DFT results

Q: What does DFT (r2SCAN) give for the (211) surface of K2TaWO6 (Fm-3m)?
A: The work function is 3.25 eV.

Q: What does DFT (r2SCAN) give for the hafnium tantalum carbide HfTa2C (R-3m, no. 166)?
A: The total magnetic moment per atom is 0.00 μB/atom.